Computed values

With optB88-vdW//rev-vdW-DF2, we obtain for the elementary step C$_2$H$_4$* + * → CH$_2$CH* + H* on Ir(111) (remark: not checked against measurements) a ΔE of reaction with adsorbates at infinite separation of -0.08 eV.

With rev-vdW-DF2//r²SCAN+rVV10, we obtain for the reaction nPrCOOH → C4H7O2* + H* (by O-H scission, opening one of the surface's Si-O bonds; nPrCOOH = butanoic acid) on methylated amorphous SiO2 (a model of SiOCH), with 2.8 Si-CH3 and 1.4 OH per nm² (1.45 nm² cell) (remark: not checked against measurements; one patch of a glass that a learned potential made; the slab may have a lower form) an adsorbed-product state energy with respect to the isolated reactants of 0.17 eV.

With optB88-vdW//rev-vdW-DF2, we obtain for N2H4* → 2 NH2* on O-precovered Ru(0001) (11.8 O/nm²) (1.02 nm² cell) (remark: not checked against measurements) a ΔE of reaction with adsorbates at infinite separation of -0.78 eV.

With r²SCAN+rVV10//rev-vdW-DF2, we obtain for the reaction MoH2(Cp)* → MoH2* + (Cp)* on Mo(321) (remark: this method puts whole depositions too far uphill) a ΔE of reaction with adsorbates at infinite separation of -0.17 eV.

Calculations on the reaction O-H* + HfCl4 → O-HfCl3* + HCl (first ligand exchange) on hydroxylated monoclinic ZrO$_2$($\bar{1}$11) with 4.5×10¹⁴ cm⁻² bridging OH groups (periodic surface cell, 1.33 nm²) with ωB97M-V//r²SCAN+rVV10 (remark: not checked against measurements) yield an energy of reaction between isolated reactants and isolated products of -2.16 eV, a reaction energy to the adsorbed product state, referenced to the separated reactants, before desorption of -2.85 eV and a desorption energy of the gaseous product of 0.69 eV.

With optB88-vdW//rev-vdW-DF2, we obtain for the reaction RuCl* → Ru* + Cl* on Al-terminated RuAl(100) precovered with 5.6 CH3 per nm² (cell cross-section 1.07 nm^2) (remark: this method puts whole depositions too far uphill) a ΔE of reaction with adsorbates at infinite separation of -0.22 eV.

With rev-vdW-DF2, we obtain for the elementary step HCN* + * → CN* + H* on Cu(111) (remark: not checked against measurements) a ΔE of reaction with adsorbates at infinite separation of -0.33 eV.

With ωB97M-V//r²SCAN+rVV10, we obtain for the etch step *InF4 + *O + HF(g) + HF(g) → *InF4-F + *O-H + HF(g) (HF splitting its H-F bond over InF4 and O, with a second HF as the proton's relay) on fluorinated bixbyite In2O3(111), with 10.1 F per nm² (1.78 nm² cell) (remark: not checked against measurements; the surface has many forms, and lower ones may exist) an E$_{rxn}$, isolated reactants to isolated products of -0.90 eV, a reaction energy to the adsorbed products, referenced to the separated reactants, excluding desorption of -1.65 eV and a product desorption energy of 0.76 eV.

With optB88-vdW//rev-vdW-DF2, we obtain for the reaction Hacac* → acac* + H* on Al/Co-terminated CoAl(110) (Hacac: acetylacetone (enol), acac: acetylacetonate) (remark: not checked against measurements) a ΔE of reaction with adsorbates at infinite separation of -0.99 eV.

Calculations on dissociation of adsorbed W(CH$_3$) into W* and CH$_3$* on W(110) with r²SCAN+rVV10//rev-vdW-DF2 (remark: this method puts whole depositions too far uphill) yield a ΔE of reaction with adsorbates at infinite separation of -0.42 eV.

With optB88-vdW//rev-vdW-DF2, we obtain for loss of one F atom from adsorbed SiH$_2$F$_2$ to the surface, forming SiH$_2$F* and F*, on Si-terminated NbSi$_2$(10$\bar{1}$2) (remark: not checked against measurements) a ΔE of reaction with adsorbates at infinite separation of -0.03 eV.

Calculations on the reaction Mo((CH3)3CN)2(HN(CH3)2)(NH)* → Mo((CH3)3CN)2(NH)* + HN(CH3)2* on Mo/N-terminated β-Mo2N(001) with r²SCAN+rVV10//rev-vdW-DF2 (remark: this method puts whole depositions too far uphill) yield a ΔE of reaction with adsorbates at infinite separation of -0.94 eV.

Calculations on breakdown of Co(CO)$_2$(NO) already adsorbed on Co/Si-terminated CoSi$_2$(110) into Co(CO)$_2$* and NO* with r²SCAN+rVV10//rev-vdW-DF2 (remark: this method puts whole depositions too far uphill) yield a ΔE of reaction with adsorbates at infinite separation of -0.13 eV.

Calculations on the reaction Al(CH3CH(CH2)CH3)F2* → Al(CH3CH(CH2)CH3)F* + F* on Al/Ir-terminated IrAl(110) with RPBE//rev-vdW-DF2 (remark: this method puts whole depositions too far uphill) yield a ΔE of reaction with adsorbates at infinite separation of 0.62 eV.

Calculations on the reaction O-H* + Ru(chd)(CO)3 → O-Ru(CO)3(chd·H)* (Ru(chd)(CO)3 = tricarbonyl(1,3-cyclohexadiene)ruthenium) on TiN(111) capped by 1 ML O in the next-layer N positions, with one in three O bearing H (simulation cell cross-section 0.93 nm²) with RPBE//r²SCAN+rVV10 (remark: not checked against measurements) yield an adsorbed-product state energy with respect to the isolated reactants of 1.29 eV.

With PBE0-D3(BJ) on r²SCAN+rVV10 geometries, we obtain for the reaction Si-CH3 + HCl → Si-Cl + CH4 of one molecule with one Si-CH3 bond in organosilicate glass (SiCOH) with two methyl groups to three Si (modelled as Si27C18O45H54) (mean over 3 typical bonds) (remark: the same calculation in r2SCAN+rVV10 missed its lab check on reaction energies; the glass is a bond-switching model) an energy change on reaction (starting from the free gas and the empty glass, by-product lost to the gas phase, negative if energetically favoured) of -1.02 eV.

With optB88-vdW//rev-vdW-DF2, we obtain for the reaction Ta(NH)Br* → TaBr* + NH* on N-terminated ε-TaN(10-11) (remark: this method puts whole depositions too far uphill) a ΔE of reaction with adsorbates at infinite separation of 0.31 eV.

Calculations on the reaction Si-H* + Hf(MeCp)2Me(OMe) → Si-Hf(MeCp)2(OMe)* + CH4 (Hf(MeCp)2Me(OMe) = methoxo(methyl)bis(methylcyclopentadienyl)hafnium) on Si(100)-(2×1), with one H on each dimer atom (1.18 nm² cell) with r²SCAN+rVV10 (remark: not checked against measurements; the gaseous product is hardly bound there) yield an adsorbed-product state energy with respect to the isolated reactants of -0.59 eV.

With r²SCAN+rVV10//rev-vdW-DF2, we obtain for loss of one H atom from adsorbed SiH$_3$Br to the surface, forming SiH$_2$Br* and H*, on Si-terminated TaSi$_2$(10$\bar{1}$2) (remark: not checked against measurements) a ΔE of reaction with adsorbates at infinite separation of -1.25 eV.

Calculations on cyclo[CH(O)CHCHCHCH]* → C5H5* + O* on the Rh(111) surface with RPBE//rev-vdW-DF2 (remark: not checked against measurements) yield a ΔE of reaction with adsorbates at infinite separation of -0.95 eV.

Calculations on the etch step Cl2(g) → 2 Cl (each on 1 Ni) (Cl2 breaking its Cl-Cl bond) on clean NiO(100) (1.38 nm^2 surface supercell) with HSE06-D3(BJ)//r²SCAN+rVV10 (remark: not checked against measurements; no Hubbard U) yield an energy of the product relative to the separated reactants of -0.30 eV.

With r²SCAN on r²SCAN+rVV10 geometries, we obtain for the reaction Al-O + HF → Al-F + H-O of one molecule with one Al-O bond in Al$_2$O$_3$ (amorphous) (single 1.85 Å bond picked for low TS energy, attacked Al 5-fold coordinated by O, leaving O 3-fold coordinated by Al with its other bonds at 92° and 145° to this one) (remark: the same calculation in r2SCAN+rVV10 missed its lab check on reaction energies; a learned potential made the glass; the search is unsure in glasses with a metal; the attacked bond doesn't fully break) an energy of reaction from the separated gas molecule and glass, negative when energetically favored of -0.48 eV.

With rev-vdW-DF2, we obtain for the elementary step Al(CH$_3$)BrCl* → Al(CH$_3$)Cl* + Br* at the Al/Sc-terminated (111) surface of Al$_3$Sc (remark: this method puts whole depositions too far uphill) a ΔE of reaction with adsorbates at infinite separation of -0.19 eV.

With r²SCAN+rVV10, we obtain for the etch step (*N)3Si(NH2) + HCl(g) → (*N)2SiCl(NH2) + *NH (HCl breaking the Si-N back bond) on amorphous Si3N4 with 4.3 NH2 and 4.3 NH per nm² (at the Si that starts bonded to N at 1.72, N at 1.75, N at 1.77 and N at 1.77 Å, whose 1.77 Å bond breaks, 1.16 nm² cell) (remark: not checked against measurements; its edge-sharing tetrahedra may be unusually reactive; one patch of a glass that a learned potential made; one site of one small amorphous model; the surface is metastable, as it has a lower form) an energy change on forming the product from the separated reactants of -0.45 eV.